Calculated properties

compound  symmetry  system  functional  remark  result
Mg5SSe4  Immm  -  GGA-PBEsol  doubtful  electron band mass 0.29 m₀
CaMg3Te4  Pm-3m  -  TM  -  formation energy per atom -1.02 eV per atom
SiGe  P3m1  -  GGA-PBEsol  -  lowest zone-center optical phonon frequency (negative if imaginary) 56.84 1/cm
Pb2SnNbO6  R3m  -  GGA-PBEsol  -  volume 14.2 Å³ per atom
Al2Ge2O7  C2/m  -  HSE06+BSE  -  index of refraction n at a wavelength of 589 nm accounting for electron-hole attraction 1.859
Ta4PdPt5  Amm2  -  PBEsol+DMFT  -  long-time d-shell moment in the paramagnet (maximum over sites) 0.008 Bohr magnetons; largest equal-time local magnetic moment of any d shell 0.801 Bohr magnetons; m*/m_band 1.004
RbCrSe2  R3m  -  DFT-LDA  doubtful: it includes the strain energy of another functional's geometry  formation energy per atom -0.57 eV per atom
Zr2GaC MAX phase  -  -  HSEsol  -  volume 16.6 Å³ per atom
CaAgGa2Ge  I4mm  -  AM05  -  DOS within ~0.2 eV of E_F 0.235 states/eV per atom
CdMg3S2Te2  Pm  +1.5% biaxial strain in the (001) plane  r²SCAN  -  volume 29.0 Å³ per atom
Cs4TlBr5  I4  -  HSE  -  computed direct gap E_g,dir 4.867 eV
B2PSb  R3m  +2% uniaxial strain along [11-20]  LAK  -  computed band gap 0.50 eV